DFT results

crystal & symmetry & case & method & remark & direct multiphonon capture cross-section at 300 K (hole capture at charge 0) [cm²] & direct multiphonon capture cross-section at 150 K (hole capture at charge 0) [cm²] & direct multiphonon capture cross-section at 450 K (hole capture at charge 0) [cm²] & direct multiphonon capture coefficient at 300 K (hole capture at charge 0) [cm³/s] & activation energy of the capture cross-section near 300 K (hole capture at charge 0) [eV] \\
\hline
bixbyite indium(III) oxide & Ia3̄ & gold atom occupying an indium lattice site, on the In site with 6 O neighbours at a mean 2.19 Å, net spin 1 μB at charge +1 and 0 μB at charge 0, in a metastable form at charge +1 & HSE06 + one-dimensional multiphonon theory & one charge is never the lowest (negative U); the host also self-traps holes; depends on where the coupling is taken; such values missed their lab check badly, and real capture can be far faster & 5e-16 & 5.9e-16 & 4.5e-16 & 2.6e-09 & -0.01 \\